Calculated properties

LDA run on BaZrN2 (P4/nmm), (001) facet finished: ionization potential (IP) = 2.6 eV
r2SCAN+U run on CaCoOS (P6_3mc), (10-10) facet finished: ionization potential (IP) = 5.1 eV
r2SCAN+U run on SmCrGeO5 (Pbam), (201) facet (remark: 4f levels left out) finished: ionization potential (IP) = 5.2 eV
r2SCAN run on MgBe2P2 (P-3m1), (0001) facet finished: ionization potential (IP) = 4.8 eV